First-principles data

Sr(NO3)2 [Pa-3]
functional: r2SCAN+rVV10
ΔHf: -1.23 eV atom⁻¹
experiment: formation enthalpy -975.9 kJ/mol (298 K)

CsPt2Sn3 [P-3m1]
functional: r²SCAN
ΔHf: -0.41 eV atom⁻¹

Ta4Co8Ga3Al [Pm-3m]
functional: r²SCAN
ΔHf: -0.40 eV atom⁻¹

Nb16Co15Ge16 [I-43m]
functional: r²SCAN
ΔHf: -0.47 eV atom⁻¹

RbInTe2 [C2/c]
functional: r2SCAN+rVV10
ΔHf: -0.87 eV atom⁻¹

Ni3Pd13 [Amm2]
functional: r²SCAN
ΔHf: 0.00 eV atom⁻¹

SiTe [R3m]
functional: r²SCAN
ΔHf: 0.26 eV atom⁻¹

CsCu7 [C2/m]
functional: r2SCAN+rVV10
ΔHf: 0.11 eV atom⁻¹

L21 Ru2TaAl, non-spin-polarized
functional: r²SCAN
ΔHf: -0.83 eV atom⁻¹

ThFe2B2 [Fddd]
functional: r²SCAN
ΔHf: -0.26 eV atom⁻¹

NaMgSbO4 [I-42d]
functional: r²SCAN
ΔHf: -2.06 eV atom⁻¹

YGeTe [P4/nmm]
functional: r²SCAN
ΔHf: -1.02 eV atom⁻¹